When InGaZnO4 (R3m) with Si on 4% of the In sites (4.9×10²⁰ cm⁻³) (crystal with Ga and Zn in separate layers, periodic array of neutral dopants, at the undoped r2SCAN lattice, no spin-orbit coupling) is calculated with TASK on r2SCAN geometries (remark: not checked against measurements), the penetration of the Fermi level into the conduction band of the impurity-free host with as many electrons in a uniform positive background is 0.718 eV.
When heavily Al-doped ZnO (P6₃mc) at a doping level of 5.9×10²⁰ cm⁻³ (1.39% of Zn replaced) (periodic charge-neutral doping, pristine r2SCAN lattice constants, SOC not included) is calculated with LAK on r2SCAN geometries (remark: not checked against measurements), the height of the Fermi level above the conduction band bottom for rigid-band doping of the pure crystal to the same free-electron density is 0.835 eV and the rigid-band DOS at EF of the host at the same n-type carrier concentration is 1.4e+21 per eV per cm³.